First-principles data

Formula  System  Method  Minimum O–Ru separation [angstrom]  Bader-analysis charge state of the oxygen solute (negative = electrons gained) [e]  Additional expansion perpendicular to the boundary plane vs. the clean boundary [angstrom]
O at the symmetric tilt GB in hcp Ru with boundary plane (10-13) and tilt axis [1-210]  interstitial occupancy, solute areal density of 2.25×10¹⁴ cm⁻²  r2SCAN  1.96  -1.02  0.11